When Ti$_{3}$Fe$_{3}$As$_{2}$P (space group P-6, no. 174) is calculated with rSCAN, the mean density of states in a window of roughly ±0.4 eV centred on E$_{F}$ is 0.711 states/eV per atom. We ran DFT-PBEsol on Pd$_{\mathrm{Ir}}$ in rutile IrO$_{2}$ (1 in 8) and found that its mean density of states in a window of roughly ±0.4 eV centred on E$_{F}$ is 0.521 states/eV per atom. We ran DFT-r2SCAN on Ca substituting for Y (12-fold site) in Y3Cu4Si4 (space group C2/m) (1 in 9) and found that its mean density of states in a window of roughly ±0.4 eV centred on E$_{F}$ is 0.257 states/eV per atom. When In$_{\mathrm{Zn}}$ in RuZn$_{6}$ (space group Fm-3m, no. 225) (1 in 24) is calculated with DFT-PBEsol, the mean density of states in a window of roughly ±0.4 eV centred on E$_{F}$ is 0.367 states/eV per atom.